DFT results

| Formula | Symmetry | Case | Method | Remark | Mean electron mass [electron masses] | lab value |
|---|---|---|---|---|---|---|
| Al5Ga3N8 | C222 | +0.75% uniaxial strain along [100] | mBJ | - | 0.37 | - |
| La4Ti3O12 | R-3 | +5.4% shear strain between [11-20] and [1-100] | DFT (PBEsol) | - | 1.39 | - |
| CdCr<sub>2</sub>GeO<sub>6</sub> | #146 | - | DFT (PBEsol) | - | 1.39 | - |
| O<sub>6</sub>PtSiSr<sub>2</sub> | #87 | - | DFT (PBEsol) | - | 0.96 | - |
| vacancy-ordered double perovskite Rb2PtCl6 | Fm-3m | -0.5% biaxial strain in the (001) plane | hybrid DFT (HSE06) | doubtful | 0.70 | - |
| Pb2SnI6 | R-3m | - | DFT-LDA | - | 0.34 | - |
| Cd<sub>5</sub>MgTe<sub>7</sub>Zn | #160 | -1% uniaxial strain along [11-20] | DFT (r2SCAN) | - | 0.11 | - |
| CO<sub>2</sub> phase III | - | at 4 GPa | r²SCAN+rVV10 | - | 1.18 | - |
| C<sub>4</sub>H<sub>4</sub>N<sub>6</sub>Te<sub>5</sub> | #14 | - | MS-B86bl | doubtful | 2.08 | - |
| Mg<sub>5</sub>Se<sub>3</sub>Te<sub>3</sub>Zn | #156 | - | DFT (r2SCAN) | - | 0.20 | - |
| In2Ga3P5 | Cm | -1.2% uniaxial strain along [010] | DFT (PBEsol) | - | 0.09 | - |
| BiGeI<sub>6</sub>Tl | #149 | on the lattice of CsGeBiI6 | DFT (r2SCAN) | doubtful | 0.39 | - |
| C16H11ClO | P1 | +1% biaxial strain in the (001) plane | r²SCAN+D3(BJ)-ATM | doubtful | 5.80 | - |
| AtBaLiO<sub>6</sub>Sr | #216 | - | DFT (r2SCAN) | - | 0.54 | - |
| CsAuTe | Cmcm | - | DFT (PBEsol) | - | 0.45 | - |
| Cd<sub>3</sub>GeO<sub>4</sub> | #1 | - | PBEsol+D3(BJ) | - | 0.33 | - |
| C<sub>6</sub>H<sub>6</sub>BrN | #11 | at 6 GPa | DFT-LDA | - | 2.48 | - |
| Hg<sub>2</sub>InLiS<sub>2</sub>Se<sub>2</sub> | #81 | +2% biaxial strain in the (001) plane, other dimensions held | DFT (PBEsol) | - | 0.09 | - |
| Cs<sub>2</sub>La<sub>2</sub>OSe<sub>3</sub> | #156 | - | DFT (r2SCAN) | - | 0.71 | - |
| S<sub>4</sub>Se<sub>2</sub>Sn<sub>2</sub>Zr | #8 | - | DFT-LDA | - | 0.75 | - |
| 2H-CuO<sub>2</sub>Y | - | -1.5% biaxial strain in the (0001) plane | DFT (PBEsol) | doubtful | 0.71 | - |
| Ag6TaNbS8 | P-4m2 | - | DFT-LDA | doubtful | 0.48 | - |
| O<sub>7</sub>Si<sub>2</sub>Y<sub>2</sub> | #227 | +0.5% uniaxial strain along [110] | DFT (r2SCAN) | doubtful | 1.32 | - |
| HgMgS<sub>5</sub>Zn<sub>3</sub> | #44 | - | WC | - | 0.16 | - |
| Hg<sub>2</sub>Mg<sub>3</sub>Te<sub>6</sub>Zn | #8 | on the lattice of Cd3Hg2ZnTe6 | DFT (r2SCAN) | - | 0.12 | - |
| Ge<sub>2</sub>PbSe<sub>2</sub>Te | #156 | - | rMS-RPBEl | - | 0.21 | - |
| Sn5Ge3O8 | P4mm | - | DFT (r2SCAN) | - | 0.26 | - |
| MoO<sub>4</sub>Sr | #141 | - | DFT (PBEsol) | - | 1.16 | - |
| Nb<sub>2</sub>O<sub>5</sub> | #51 | - | TASK | - | 0.59 | Nb2O5 (phase not stated): electron mass 3 m_e (density-of-states) |
| C<sub>8</sub>H<sub>6</sub>S<sub>2</sub> | #14 | -1.5% uniaxial strain along [001] | HLE17 | - | 3.76 | - |
| O<sub>4</sub>ScTa | #4 | +3% shear strain between [100] and [010] | rev-vdW-DF2 | - | 2.08 | - |
| Mg<sub>5</sub>STe<sub>5</sub>Zn | #156 | - | DFT (PBEsol) | - | 0.17 | - |